Calculated properties

Q: What does DFT-r2SCAN give for Zr8Al5N4 [P63/m]?
A: The net magnetization is 0.00 μB per atom.

Task: estimate the DFT-r2SCAN result for a neutral vacancy on the Sr sublattice in SrFeIr₃In₂Ge₄ [Cm, monoclinic] (under strontium-rich conditions).
Answer: formation enthalpy 3.27 eV

Task: estimate the DFT-HSE06 result for MgScHfN₃ [P3₁12, trigonal].
Answer: calculated energy gap 1.65 eV

Task: estimate the DFT-r2SCAN result for a (101̄0)-oriented surface of MgTaAs₂ [P6₃/mmc, hexagonal].
Answer: surface energy per unit area 1.10 J m⁻²